C₂Mo₃ [P4/mbm], lattice parameters set to Mo₃B₂ values by LDA => computed bandgap energy 0.00 eV [experiment: unstrained C2Mo3 (complex hexagonal, P63/mmc): band gap = 0 eV (a metal, no gap)]
Cl₆NS₂Sb [Immm], 4 GPa by PBEsol+D3 => computed bandgap energy 1.12 eV
FePt (iron platinum) [Pm3̄m] by SCAN (remark: not the ground state) => magnetic moment per atom 1.78 μB per atom [experiment: FePt (L1_0, P4/mmm): saturation moment per atom = 1.7 μB (approximate value, magnetometry)]
TaTiW₂ [Fm3̄m] by GGA-PBEsol => DOS within ~0.2 eV of E_F 1.133 states/eV per atom, mean magnitude of the group velocity on the Fermi surface 5.518 10⁵ m/s, G_VRH 71.78 GPa, E_VRH 195.4 GPa, elastic stiffness c11 329.0 GPa, elastic stiffness c12 187.1 GPa
Fe2Si [P-62m], at 6 GPa by GGA-PBEsol => length of lattice vector a 6.468 Å, c-axis length 2.636 Å, ρ_calc 7.291 g/cm³, mean nearest-neighbour distance 2.342 Å, shortest bond length from Fe to its first coordination sphere 2.300 Å, largest Fe–ligand distance in the first coordination shell 2.636 Å [experiment: Fe2Si (phase not stated) at ambient pressure: density = 7 g/cm³]
HfN₃NbTa [P3m1] by GGA-PBEsol => E_f -1.43 eV/atom
Cl₄CsK₂Rb [P2/m] by PET-MAD-S 1.6 (machine-learned potential) (remark: without LO-TO splitting) => highest phonon wavenumber at q = 0 (without LO–TO splitting) 153 1/cm
hR24-tungsten triboride by HSE (remark: doubtful: it includes the strain energy of another functional's geometry) => E_f -0.31 eV/atom
Cu2ZnO4 [I41/a], -2.4% biaxial strain in the (001) plane by r²SCAN => computed smallest direct gap 0.915 eV
Ge₂HfO₈Si [C2/m] by r²SCAN => average volume per atom 9.6 Å3/atom
Fe₅Sn₇ [I4mm] by r²SCAN => length of lattice vector a 8.509 Å, c-axis length 6.545 Å, ρ_calc 7.780 g/cm³, mean nearest-neighbour distance 2.628 Å
C₄Cl₃CoGeO₄ [R3], 2 GPa by rev-vdW-DF2 (remark: doubtful) => hole effective mass (harmonic mean over directions) 5.846 mₑ
Ba2CuO2F2 [I4/mmm] by SevenNet-l3i5 (machine-learned potential) => E_f -2.59 eV/atom
AuBe5-type Ni₅U, (111) in-plane biaxial strain of +1.5% by r²SCAN => average volume per atom 12.7 Å3/atom
Ba₂CoO₆P [Fm3̄m], ferromagnetic configuration by PBEsol+SOC => DOS within ~0.4 eV of E_F 0.418 states/eV per atom, largest local spin magnetic moment μ_spin 2.748 μ_B, maximum on-site orbital magnetic moment (absolute value) 0.148 μ_B
CaFeP₂Rh [I4̄m2] by HSE (remark: doubtful: it includes the strain energy of another functional's geometry) => E_f -0.74 eV/atom
VSe [P63/mmc], +2.4% biaxial strain in the (10-10) plane, other dimensions held by v2-sregTM (remark: not the ground state) => DOS within ~0.2 eV of E_F 0.212 states/eV per atom, mean magnitude of the group velocity on the Fermi surface 2.327 10⁵ m/s, spin polarization P close to the Fermi level 23.75 %, largest local spin magnetic moment μ_spin 2.590 μ_B
PdTe (palladium monotelluride) [P6₃mc] by HSE (remark: doubtful: it relaxed to a cell whose proportions differ from the given one's by over 8%) => DOS within ~0.2 eV of E_F 0.624 states/eV per atom, mean magnitude of the group velocity on the Fermi surface 6.834 10⁵ m/s, relative total energy (P63/mmc phase taken as zero) 250.4 meV per atom
Hg₆S₃Se₂Te, 2D sheet, strained +1.6% along both in-plane axes by HSE06@PBE (remark: doubtful) => EA 4.78 eV
FeMn₄Ta₅ [P4/mmm] by GGA-PBEsol => elastic stiffness c13 150.6 GPa, elastic stiffness c33 465.4 GPa, elastic stiffness c44 81.55 GPa, largest local spin magnetic moment μ_spin 0.836 μ_B, VRH Poisson's ratio 0.317, polycrystalline P-wave velocity 5.301 km s⁻¹
CaNaP [F4̄3m] by GGA-PBEsol => compression modulus 40 GPa
Ir7In [Fm-3m] by GGA-PBEsol => average volume per atom 14.6 Å3/atom
C2H8AtN [C2/m] by r2SCAN+D4 => average volume per atom 11.9 Å3/atom
Ge₂O₈SiSn [Pmmm], -2% [001] uniaxial strain by MACE-MPA-0 (machine-learned potential) => average volume per atom 9.9 Å3/atom